| formula | symmetry | method | volume [Å³ per atom] |
|---|---|---|---|
| AuSbO2 | #166 | hybrid DFT (HSE06) | 16.1 |
| BiAsSb2S3Te3 | #6 | rev-vdW-DF2 | 28.1 |